Computed values

With GGA-PBEsol, we obtain for MgAgInTe3 (Cm) an elastic Debye temperature θD of 162.0 K.

Calculations on CsGeO6I (P312, #149) with PBEsol+D3 yield a ΔEf of -1.17 eV per atom.

With r²SCAN, we obtain for CdZn3O2Se2 (C2, #5) a directional harmonic mean hole mass ⟨1/mh*⟩⁻¹ of 1.901 m_e and a maximum zone-centre vibrational frequency of the computational cell of 460.8 cm-1.

With PET-OMat-S (machine-learned potential), we obtain for TiV2MoO6 (R3) (+2.4% biaxial strain in the (11-20) plane) a volume per atom of 11.5 Å3/atom.